DFT results

RPBE//rev-vdW-DF2 gives Si₃H₈* dissociation to SiH₃SiH₂SiH₂* and H* on Mo/Si-terminated t-MoSi₂(110) (remark: it probably has a faster way to split) an energy of the transition state relative to the gas-phase reactant of -0.92 eV.
DFT-r2SCAN gives the bcc Mo Σ3[11̄0](445̄)/(2̄2̄7) ATGB a radius of the largest interstitial hole, to the nearest nucleus of 2.06 Å.
optB88-vdW//rev-vdW-DF2 predicts that the reaction H2* → 2 H* on Ru(0001) precovered with 2.9 tmm per nm² (1.02 nm² cell, tmm: trimethylenemethane) (remark: the same calculation in rev-vdW-DF2 missed its lab check on clean surfaces' barriers) has a reverse activation barrier from the separately adsorbed products of 0.57 eV, an energy of the transition state relative to the gas-phase reactant of -0.14 eV and an energy of the transition state less that on the clean surface, both relative to the gas of 0.25 eV.
PBE0-D3(BJ)//ωB97X-D3(BJ) gives the gas-phase dissociative electron attachment e⁻ + MoO2Cl(NEt2) → MoO2Cl⁻ + NEt2 (remark: not checked against measurements; a ground state's spin is unsure) a thermochemical threshold energy at 0 K of 1.15 eV.
rev-vdW-DF2 predicts that the band of the Si-H stretch of SiH bonded to three Si (one mode per cell) at the reacting site after the step SiH4(g) → SiH3* + H* (at two bonded surface atoms (bare Si and bare Si)) on otherwise H-covered Si(110) (1.3 nm² cell) (remark: the product may have lower forms) has a mean length of the stretching bonds of 1.509 Å.
HSE06 on r2SCAN geometries predicts that an O atom (of a hydroxyl; neighbours Zn at 2.07 Å (which has 5 O), In at 2.30 Å (5 O); H at 0.971 Å; 0.97 Å from the defect) at interstitial H (charge -1; as a hydroxyl; nearest metals Zn at 2.4 Å, Ga at 2.4 Å, Zn at 2.5 Å, In at 2.7 Å and In at 2.8 Å) in glassy InGaZnO₄ (remark: such values missed their lab check; a learned potential made the glass; metals trap two of the electrons, and in HSE06 such forms are almost never as stable as charge +1) has a quadrupole coupling C_Q of ¹⁷O of -6.03 MHz and a field-gradient asymmetry η of 0.56.
binary-encounter-Bethe (BEB) theory on Hartree-Fock orbitals with an ωB97M-V threshold gives gaseous Ti(NH2)(NMe2) (name: amido(dimethylamido)titanium) (remark: not checked against measurements; Hartree-Fock's electronic state may differ from DFT's; a structure keeps a stray imaginary mode) a total electron-impact ionization cross section at 50 eV of 13.8 Å², a total electron-impact ionization cross section at 70 eV of 14.6 Å², a total electron-impact ionization cross section at 100 eV of 14.3 Å², a total electron-impact ionization cross section at 200 eV of 11.4 Å², a total electron-impact ionization cross section at 500 eV of 6.78 Å² and a total electron-impact ionization cross section at 1000 eV of 4.13 Å².
DFT-r2SCAN predicts that a Ga dangling bond (backed by three As) with added H near the interface of HfO2 on GaAs(110) (in GaAs, 0.9 Å from interface 2 (lower (110) face of GaAs, against HfO₂)) (remark: one site in one model; shallow levels aren't counted; a lower structure may be missing) has a stable charge across the gap of GaAs of 0.00 e.